tetragonal Al2InNi3(1 1 0) slab (P4/mmm, no. 123), film thickness 4.1 Å by LDA (remark: doubtful: it includes the strain energy of another functional's geometry) => surface energy 1.80 J/m2
monoclinic Ga2MnO4 (C2/m, no. 12) by r2SCAN+rVV10 (remark: not the ground state) => volume 10.7 Å³/atom